G0W0 from r²SCAN + r²SCAN+rVV10 relaxation energies predicts that Si on Zn's site in ZnTe (space group F-43m) (remark: spin-orbit coupling matters here, and is left out; a charge may not be stable; not converged with the cell's size; not checked against measurements) has a trap level E_t − E_v (+2/+1) of 1.07 eV. r²SCAN with HSE06 band edges + a polaron self-interaction correction gives an In-on-Sn substitution in cassiterite (tin dioxide) (remark: the host's gap may be too narrow; this method missed its lab check) a trap level E_t − E_v (0/-1) of 0.85 eV and a trap depth E_c − E_t (0/-1) of 2.00 eV. DD-RSH-CAM gives an Al-on-C substitution in 3C-silicon carbide (remark: a charge may not be stable; this method missed its lab check) a trap level E_t − E_v (+3/+2) of 0.88 eV, a trap depth E_c − E_t (+3/+2) of 1.56 eV, a trap level E_t − E_v (+2/+1) of 1.07 eV and a trap depth E_c − E_t (+2/+1) of 1.38 eV. r²SCAN with HSE06 band edges gives a Cl interstitial defect in rhombohedral aluminium fluoride (remark: a lower state may be missing; an unsure finite-size correction; the carriers may be the host's own; a charge may not be stable; the host's gap may be too narrow) a trap level E_t − E_v (+2/+1) of 1.35 eV and a trap depth E_c − E_t (+2/+1) of 9.17 eV.